the gas-phase dissociative electron attachment e⁻ + Y(OH)(OEt)2 → Y(OH)(OEt) + OEt⁻; CCSD(T)//ωB97X-D3(BJ) (remark: not checked against measurements); thermodynamic threshold energy at 0 K: 3.18 eV
gas-phase dissociative ionization e⁻ + Ti(CH2Ph)Cl3 → TiCl3 + CH2Ph⁺ + 2 e⁻; ωB97M-V//ωB97X-D3(BJ) (remark: not checked against measurements); thermodynamic threshold energy at 0 K: 8.87 eV
the gas-phase dissociative electron attachment e⁻ + HfCl3(NH3) → HfCl2(NH3)⁻ (as loosely held pieces) + Cl; CCSD(T)//ωB97X-D3(BJ) (remark: not checked against measurements); thermodynamic threshold energy at 0 K: 4.58 eV
gas-phase dissociative ionization e⁻ + Pt(C2Me2)(CO)2 → Pt(CO)2 + MeC≡CMe⁺ + 2 e⁻, C2Me2: 2-butyne; B2GP-PLYP-D3(BJ)//ωB97X-D3(BJ) (remark: not checked against measurements); thermodynamic threshold energy at 0 K: 10.67 eV
gas-phase dissociative electron attachment e⁻ + NbCl5(NCMe) → NbCl4(NCMe) + Cl⁻, NCMe: acetonitrile; B2GP-PLYP-D3(BJ)//ωB97X-D3(BJ) (remark: not checked against measurements); thermodynamic threshold energy at 0 K: -0.52 eV
gas-phase dissociative ionization e⁻ + TiF3(NMe2) → TiF3 + NMe2⁺ (rearranged) + 2 e⁻; B2GP-PLYP-D3(BJ)//ωB97X-D3(BJ) (remark: not checked against measurements); thermodynamic threshold energy at 0 K: 9.03 eV
the gas-phase ion-pair formation e⁻ + MgH(NiPr2) → MgH⁻ + NiPr2⁺ (rearranged) + e⁻; ωB97M-V//ωB97X-D3(BJ) (remark: not checked against measurements); thermodynamic threshold energy at 0 K: 6.90 eV
the gas-phase dissociative electron attachment e⁻ + Mo(CO)4(py) → Mo(CO)3(py)⁻ + CO, py: pyridine; PBE0-D3(BJ)//ωB97X-D3(BJ) (remark: not checked against measurements); thermodynamic threshold energy at 0 K: 0.17 eV
gas-phase dissociative ionization e⁻ + LaCp2Br → LaCpBr⁺ + Cp + 2 e⁻; ωB97M-V//ωB97X-D3(BJ) (remark: not checked against measurements); thermodynamic threshold energy at 0 K: 9.64 eV
gas-phase dissociative electron attachment e⁻ + Si(OMe)3(dmp) → Si(OMe)3⁻ + dmp, dmp: 3-dimethylaminopropyl; ωB97M-V//ωB97X-D3(BJ) (remark: not checked against measurements); thermodynamic threshold energy at 0 K: 2.61 eV
the gas-phase dissociative ionization e⁻ + TeMe(NEt2) → TeMe + NEt2⁺ (rearranged) + 2 e⁻; ωB97M-V//ωB97X-D3(BJ) (remark: not checked against measurements); thermodynamic threshold energy at 0 K: 6.72 eV
gas-phase dissociative electron attachment e⁻ + Hf(NMe2)3(OSiH3) → Hf(NMe2)3 + SiH3O⁻; r2SCAN-D4//ωB97X-D3(BJ) (remark: not checked against measurements); thermodynamic threshold energy at 0 K: 2.88 eV
the gas-phase dissociative electron attachment e⁻ + Htriaz → (CH3)2CHNHNNC(CH3)2 + H⁻, parent molecule: 1,3-diisopropyltriazene; CCSD(T)//ωB97X-D3(BJ) (remark: not checked against measurements); thermodynamic threshold energy at 0 K: 2.62 eV
gas-phase dissociative ionization e⁻ + NbF5(SMe2) → NbF5⁺ + Me2S + 2 e⁻; B2GP-PLYP-D3(BJ)//ωB97X-D3(BJ) (remark: not checked against measurements); thermodynamic threshold energy at 0 K: 14.21 eV
the gas-phase dissociative ionization e⁻ + AlMe2(OtBu) → AlMe2⁺ + OtBu + 2 e⁻; CCSD(T)//ωB97X-D3(BJ) (remark: not checked against measurements); thermodynamic threshold energy at 0 K: 11.36 eV
gas-phase ion-pair formation e⁻ + AlMe2(Me-amd) → AlMe2⁺ + Me-amd⁻ + e⁻, Me-amd: N,N'-dimethylacetamidinato; CCSD(T)//ωB97X-D3(BJ) (remark: not checked against measurements); thermodynamic threshold energy at 0 K: 9.62 eV
gas-phase ion-pair formation e⁻ + Ti(GeH3)(NMe2)3 → Ti(NMe2)3⁺ + GeH3⁻ + e⁻; B2GP-PLYP-D3(BJ)//ωB97X-D3(BJ) (remark: not checked against measurements); thermodynamic threshold energy at 0 K: 6.61 eV
the gas-phase dissociative electron attachment e⁻ + TiPh(OMe)3 → TiPh(OMe)2⁻ + OCH3; r2SCAN-D4//ωB97X-D3(BJ) (remark: not checked against measurements); thermodynamic threshold energy at 0 K: 3.78 eV
gas-phase ion-pair formation e⁻ + Ni(OH)(dmap) → Ni(dmap)⁺ + OH⁻ + e⁻, dmap: 1-dimethylamino-2-propoxo; ωB97M-V//ωB97X-D3(BJ) (remark: not checked against measurements); thermodynamic threshold energy at 0 K: 8.86 eV
gas-phase dissociative ionization e⁻ + Te(NH2)(NEt2) → Te(NH2) + NEt2⁺ (rearranged) + 2 e⁻; PBE0-D3(BJ)//ωB97X-D3(BJ) (remark: not checked against measurements); thermodynamic threshold energy at 0 K: 6.89 eV
gas-phase ion-pair formation e⁻ + SbCl2(OtBu) → SbCl(OtBu)⁺ + Cl⁻ + e⁻; ωB97M-V//ωB97X-D3(BJ) (remark: not checked against measurements); thermodynamic threshold energy at 0 K: 7.30 eV
hmds⁻ formation by dissociative electron attachment to gas-phase SnH3(hmds), with neutral SnH3 as co-fragment, hmds: bis(trimethylsilyl)amido; PBE0-D3(BJ)//ωB97X-D3(BJ) (remark: not checked against measurements); thermodynamic threshold energy at 0 K: 0.84 eV
the gas-phase dissociative electron attachment e⁻ + ZnMe(SiMe3) → ZnMe + SiMe3⁻; CCSD(T)//ωB97X-D3(BJ) (remark: not checked against measurements); thermodynamic threshold energy at 0 K: 2.10 eV
gas-phase dissociative electron attachment e⁻ + MnCp(CO)(OH2) → Mn(CO)(OH2) + Cp⁻; PBE0-D3(BJ)//ωB97X-D3(BJ) (remark: not checked against measurements; a ground state's spin is unsure); thermodynamic threshold energy at 0 K: 1.73 eV